## ordered NbPd2In0.5Ga0.5 (Pmmm), Li on the Pd site, sublattice concentration 1/16
DFT-r2SCAN results
unit-cell edge length a: 2.909 angstrom
b-axis length: 5.832 angstrom
c-axis lattice parameter: 7.553 angstrom
mean distance between the dopant and its 12 nearest neighbours: 2.834 angstrom
ΔV_atom/V_atom: -0.125 %

## Ca3Ag2Zn intermetallic (Cmmm)
DFT-r2SCAN results
unit-cell edge length a: 5.178 angstrom
b-axis length: 15.56 angstrom
c-axis lattice parameter: 3.695 angstrom

## Zr3InN2 (P63/mmc), B substituting for N, 1 in 12
DFT-r2SCAN results
unit-cell edge length a: 3.294 angstrom
c-axis lattice parameter: 20.20 angstrom
mean distance between the dopant and its 6 nearest neighbours: 2.333 angstrom
ΔV_atom/V_atom: 1.325 %

## PbSe2 (I4/mcm), Sb substituting for Se, 1 in 16
DFT-r2SCAN results
unit-cell edge length a: 6.482 angstrom
c-axis lattice parameter: 7.899 angstrom
mean separation between the doped site and its nearest neighbour (NN): 2.569 angstrom
ΔV_atom/V_atom: 1.364 %

## Zr3Ga5 intermetallic (Cmcm), Al on the Ga site (site 1 of 3), sublattice concentration 1/20
DFT-r2SCAN results
unit-cell edge length a: 8.856 angstrom
b-axis length: 7.104 angstrom
c-axis lattice parameter: 9.028 angstrom
mean distance between the dopant and its 11 nearest neighbours: 2.844 angstrom
ΔV_atom/V_atom: 0.068 %

## B1 hafnium nitride, Lu on the Hf site, sublattice concentration 1/27
DFT-r2SCAN results
unit-cell edge length a: 4.531 angstrom
mean distance between the dopant and its 6 nearest neighbours: 2.302 angstrom
ΔV_atom/V_atom: 0.407 %

## indium gallium aluminum phosphide (InGa3Al2P6) (C2)
DFT-r2SCAN results
unit-cell edge length a: 12.38 angstrom
b-axis length: 5.533 angstrom
c-axis lattice parameter: 7.831 angstrom

## AgAlSe2 (silver aluminium selenide) (P3m1), Ge on the Al site, Ge doping level: 11.1%
DFT-r2SCAN results
unit-cell edge length a: 3.738 angstrom
c-axis lattice parameter: 7.131 angstrom
mean distance between the dopant and its 6 nearest neighbours: 2.667 angstrom
ΔV_atom/V_atom: 0.799 %

## MgHfPt2Bi2 intermetallic (Fdd2), Zr on the Hf site, sublattice concentration 1/4
DFT-r2SCAN results
unit-cell edge length a: 9.166 angstrom
b-axis length: 9.169 angstrom
c-axis lattice parameter: 12.99 angstrom
mean distance between the dopant and its 4 nearest neighbours: 2.761 angstrom
ΔV_atom/V_atom: 0.142 %

## chromium titanium tungsten carbide (Cr2Ti2WC5) (R-3m), Mo on the W site, sublattice concentration 1/4
DFT-r2SCAN results
unit-cell edge length a: 3.024 angstrom
c-axis lattice parameter: 36.53 angstrom
mean distance between the dopant and its 6 nearest neighbours: 2.171 angstrom
ΔV_atom/V_atom: -0.038 %

## SnSiGe2 (P-4m2), Sb substituting for Sn (site 1 of 2), 12.5% Sb
DFT-r2SCAN results
unit-cell edge length a: 4.129 angstrom
c-axis lattice parameter: 23.43 angstrom
mean distance between the dopant and its 4 nearest neighbours: 2.657 angstrom
ΔV_atom/V_atom: 0.576 %

## SiGeO4 (Cmmm)
DFT-PBEsol results
unit-cell edge length a: 6.084 angstrom
b-axis length: 6.141 angstrom
c-axis lattice parameter: 2.795 angstrom

## NbPtAu intermetallic (Cmcm)
DFT-r2SCAN results
unit-cell edge length a: 2.818 angstrom
b-axis length: 15.04 angstrom
c-axis lattice parameter: 4.666 angstrom
ρ_calc: 16.28 g/cm³
avg. NN distance rNN: 2.789 angstrom
shortest interatomic distance d_min: 2.774 angstrom

## Sc4AgAl3 intermetallic (Pmmm), Zr on the Sc site (next to 8 Al), sublattice concentration 1/16
DFT-r2SCAN results
unit-cell edge length a: 3.393 angstrom
b-axis length: 4.788 angstrom
c-axis lattice parameter: 9.609 angstrom
mean distance between the dopant and its 8 nearest neighbours: 2.948 angstrom
ΔV_atom/V_atom: 0.010 %

## Sb2Se3 (P-3m1)
HSE06+D3 results
unit-cell edge length a: 4.002 angstrom
c-axis lattice parameter: 9.971 angstrom
ρ_calc: 5.770 g/cm³
avg. NN distance rNN: 2.812 angstrom
mean interatomic distance between antimony and its 6 nearest neighbouring atoms: 2.873 angstrom
experimental value: Sb2Se3 (Pnma): density = 5.848 g/cm³

## C15 Fe2La (Fd-3m)
DFT-r2SCAN results
unit-cell edge length a: 7.556 angstrom

## MnCr2GeSe6 (R3)
DFT-r2SCAN results
unit-cell edge length a: 6.475 angstrom
c-axis lattice parameter: 17.32 angstrom

## C (P6/mmm)
r2SCAN+rVV10 results
unit-cell edge length a: 2.457 angstrom
c-axis lattice parameter: 3.497 angstrom

## HgZn3S3Se (P3m1), Au substituting for Zn (site 6 of 6), 1 in 18
DFT-r2SCAN results
unit-cell edge length a: 3.944 angstrom
c-axis lattice parameter: 26.08 angstrom
mean distance between the dopant and its 4 nearest neighbours: 2.492 angstrom
ΔV_atom/V_atom: 0.486 %

## SrMgHfPt2 intermetallic (I-4m2), Co on the Pt site, sublattice concentration 1/10
DFT-r2SCAN results
unit-cell edge length a: 4.363 angstrom
c-axis lattice parameter: 11.65 angstrom
mean distance between the dopant and its 5 nearest neighbours: 2.594 angstrom
ΔV_atom/V_atom: -1.343 %

## Ca4Ir intermetallic (I41/amd), Ni on the Ir site, sublattice concentration 1/6
DFT-r2SCAN results
unit-cell edge length a: 9.035 angstrom
c-axis lattice parameter: 8.250 angstrom
mean distance between the dopant and its 8 nearest neighbours: 3.014 angstrom
ΔV_atom/V_atom: 0.213 %

## TiCu2Al (Fm-3m), Re substituting for Cu, 1 in 16
DFT-r2SCAN results
unit-cell edge length a: 5.998 angstrom
mean distance between the dopant and its 8 nearest neighbours: 2.619 angstrom
ΔV_atom/V_atom: 0.879 %

## Ir2AuZn3 intermetallic (P4/mmm), In on the Zn site (next to 4 Au, 4 Ir and 6 Zn), sublattice concentration 1/12
DFT-r2SCAN results
unit-cell edge length a: 3.114 angstrom
c-axis lattice parameter: 8.953 angstrom
mean distance between the dopant and its 14 nearest neighbours: 2.892 angstrom
ΔV_atom/V_atom: 2.269 %

## Pt2Al3 intermetallic (P-3m1), Na on the Al site (6-fold site), sublattice concentration 1/18
DFT-r2SCAN results
unit-cell edge length a: 4.227 angstrom
c-axis lattice parameter: 5.208 angstrom
mean distance between the dopant and its 6 nearest neighbours: 2.682 angstrom
ΔV_atom/V_atom: 1.117 %

## geikielite (MgTiO3) (R-3), Ir substituting for Mg, 1 in 8
DFT-r2SCAN results
unit-cell edge length a: 5.064 angstrom
c-axis lattice parameter: 13.90 angstrom
mean distance between the dopant and its 6 nearest neighbours: 2.084 angstrom
ΔV_atom/V_atom: 0.644 %

## yttrium zirconium germanide (YZrGe) (I4/mmm)
DFT-r2SCAN results
unit-cell edge length a: 4.152 angstrom
c-axis lattice parameter: 15.97 angstrom

## calcium iridium gallium silicide (Ca2Ir2GaSi) (P4mm), Mg on the Ca site (8-fold site), sublattice concentration 1/8
DFT-r2SCAN results
unit-cell edge length a: 4.180 angstrom
c-axis lattice parameter: 6.879 angstrom
mean distance between the dopant and its 8 nearest neighbours: 2.924 angstrom
ΔV_atom/V_atom: -1.591 %

## NiAs-type cobalt monoantimonide, Sn on the Sb site, sublattice concentration 1/16
DFT-r2SCAN results
unit-cell edge length a: 3.847 angstrom
c-axis lattice parameter: 5.159 angstrom
mean distance between the dopant and its 6 nearest neighbours: 2.604 angstrom
ΔV_atom/V_atom: 0.029 %

## W3Mo3Ru7 (R3m)
DFT-r2SCAN results
unit-cell edge length a: 5.041 angstrom
c-axis lattice parameter: 26.31 angstrom

## Sc3Pt2Cu3 intermetallic (P-62m)
DFT-r2SCAN results
unit-cell edge length a: 6.622 angstrom
c-axis lattice parameter: 3.603 angstrom
ρ_calc: 8.683 g/cm³
avg. NN distance rNN: 2.637 angstrom
mean interatomic distance between platinum and its 9 nearest neighbouring atoms: 2.713 angstrom

## cubic Y2O3 (Ia-3), Gd substituting for Y (site 2 of 2), 1 in 16
DFT-PBEsol results
unit-cell edge length a: 10.55 angstrom
mean distance between the dopant and its 6 nearest neighbours: 2.297 angstrom
ΔV_atom/V_atom: 0.317 %

## ordered W0.25Mo0.75Se1.25Te0.75 (Pm), I on the Te site (site 2 of 3), sublattice concentration 1/6
r2SCAN+D3(BJ) results
unit-cell edge length a: 5.857 angstrom
b-axis length: 3.387 angstrom
c-axis lattice parameter: 13.45 angstrom
mean distance between the dopant and its 3 nearest neighbours: 2.778 angstrom
ΔV_atom/V_atom: -0.183 %